Calculated properties

[r²SCAN] Cd5S2Se2Te (P1), neutral Cd vacancy (next to 3 S and 1 Se), 30-atom cell, from the pure elements (remark: doubtful): E_form = 4.0 eV
[r²SCAN] titanium tungsten aluminum carbide Ti4WAl2C3 (No. 160), neutral titanium vacancy (site 4 of 4), 40-atom cell, μi = μi(pure element): E_form = 5.4 eV
[OFR2] GeSi4C2 (No. 8), neutral interstitial hydrogen, 42-atom cell, μi = μi(pure element) (remark: doubtful: it includes the strain energy of another functional's geometry): E_form = 0.5 eV
[PET-MAD-S 1.6 (machine-learned potential)] SnGe5Te6 (Pm), neutral Ge vacancy (site 3 of 3), 24-atom cell, from the pure elements: E_form = 0.1 eV
[SCAN+rVV10] SrB2MnO6 (No. 148), neutral boron-on-manganese antisite defect, 40-atom cell, μi = μi(pure element) (remark: doubtful: it includes the strain energy of another functional's geometry): E_form = 3.2 eV
[PBEsol] cesium silver arsenide Cs2AgAs (No. 63), neutral cesium self-interstitial, 32-atom cell, μi = μi(pure element) (remark: doubtful): E_form = 2.1 eV
[r²SCAN] BiKSSe (No. 160), neutral sulfur-on-selenium antisite defect, 28-atom cell, μi = μi(pure element): E_form = 0.0 eV
[LDA] Nb2Ta3C2N3 (No. 156), neutral carbon-on-nitrogen antisite defect (next to 6 Nb), 40-atom cell, μi = μi(pure element) (remark: doubtful: it includes the strain energy of another functional's geometry): E_form = 3.0 eV
[HSE06] cadmium mercury telluride Cd4HgTe5 (No. 8), neutral mercury-on-tellurium antisite defect (site 5 of 5), 30-atom cell, μi = μi(pure element) (remark: doubtful: it includes the strain energy of another functional's geometry): E_form = 2.9 eV
[r2SCAN+rVV10] CdSn7O8 (Pmm2), neutral Sn vacancy (site 3 of 4), 32-atom cell, from the pure elements: E_form = 2.2 eV
[r2SCAN+SOC] B2 InY, neutral interstitial carbon, 32-atom simulation cell, Y-rich chemical potentials: E_form = 0.3 eV
[PET-OMat-S (machine-learned potential)] palladium selenide Pd2Se3, neutral palladium vacancy in a sheet, 20-atom simulation cell, Pd-rich chemical potentials: E_form = 1.6 eV
[r2SCAN+D3(BJ)-ATM] GeSiCSn (No. 24), neutral silicon-on-carbon antisite defect, 32-atom cell, μi = μi(pure element): E_form = 0.1 eV
[PET-OMat-S (machine-learned potential)] Y2Mg3Si3N8 (No. 6), neutral magnesium vacancy (site 2 of 2), 32-atom cell, μi = μi(pure element): E_form = 4.7 eV
[HSE06] platinum silver bismuth oxide PtAgBi2O6 (No. 146), neutral silver-on-bismuth antisite defect (site 2 of 2), 30-atom cell, μi = μi(pure element) (remark: doubtful: it includes the strain energy of another functional's geometry): E_form = 2.9 eV
[MACE-MPA-0 (machine-learned potential)] Ca-Ag compound Ca2Ag (No. 140), neutral interstitial oxygen, 24-atom simulation cell, Ag-rich chemical potentials: E_form = -5.2 eV
[PBEsol+D3(BJ)] Ga8Te4Se3S (No. 1), neutral tellurium vacancy (site 1 of 4), 32-atom cell, μi = μi(pure element) (remark: doubtful: it includes the strain energy of another functional's geometry): E_form = 2.6 eV
[r²SCAN] Ti-Zn-Sn compound Ti6ZnSn (No. 200), neutral tin vacancy, 32-atom cell, μi = μi(pure element): E_form = 3.9 eV
[PBEsol] Al2In2PAs3 (No. 38), neutral arsenic vacancy (site 1 of 2), 32-atom cell, μi = μi(pure element): E_form = 2.9 eV
[PBEsol] Ta-Cu-Al compound TaCuAl2 (No. 123), neutral aluminum vacancy, 32-atom cell, μi = μi(pure element): E_form = 2.5 eV
[MACE-MPA-0 (machine-learned potential)] Ba-Ca-Cu-Al compound BaCaCuAl (No. 160), neutral copper vacancy, 28-atom cell, μi = μi(pure element): E_form = 1.0 eV
[LDA] tin germanide SnGe11 (No. 157), neutral germanium vacancy (site 3 of 5), 36-atom simulation cell, Ge-rich chemical potentials (remark: doubtful: it includes the strain energy of another functional's geometry): E_form = 2.1 eV
[PBEsol] Ga-Al compound Ga5Al7 (No. 12), neutral aluminum vacancy (next to 6 Al and 6 Ga), 36-atom simulation cell, Al-rich chemical potentials: E_form = 0.4 eV
[HSE06] TiHfSSe3, neutral titanium vacancy in a sheet, 36-atom cell, μi = μi(pure element) (remark: doubtful: it includes the strain energy of another functional's geometry): E_form = 6.0 eV
[SevenNet-0 (machine-learned potential)] hafnium ruthenium silicide Hf2RuSi2 (No. 12), neutral hafnium vacancy (15-fold site), 30-atom cell, μi = μi(pure element): E_form = 2.8 eV
[PBEsol] lanthanum iron silicide LaFe2Si (No. 160), neutral iron vacancy (site 2 of 2), 32-atom cell, μi = μi(pure element): E_form = 1.9 eV
[TM] AcCN2F (No. 11), neutral carbon self-interstitial, 40-atom cell, μi = μi(pure element) (remark: doubtful: it includes the strain energy of another functional's geometry): E_form = 4.1 eV
[PET-OMat-S (machine-learned potential)] Fe2Co2Pt (R3m), neutral Pt-on-Fe antisite (next to 6 Co and 6 Fe), 35-atom cell, from the pure elements: E_form = -0.6 eV
[r²SCAN] Sn8Pb2Se5Te5 (No. 1), neutral tellurium vacancy (site 3 of 5), 40-atom cell, μi = μi(pure element): E_form = 1.8 eV
[r2SCAN+SOC] scandium titanium tin nitride ScTiSnN (No. 164), neutral scandium vacancy, 32-atom cell, μi = μi(pure element) (remark: doubtful: it includes the strain energy of another functional's geometry): E_form = 3.3 eV
[r²SCAN] Mg-Pd-Zn compound Mg5PdZn2 (No. 69), neutral palladium vacancy, 32-atom cell, μi = μi(pure element): E_form = 2.0 eV
[MACE-MPA-0 (machine-learned potential)] Ta-Al compound TaAl2 (No. 62), neutral aluminum vacancy (site 1 of 2), 24-atom simulation cell, Ta-rich chemical potentials: E_form = 1.7 eV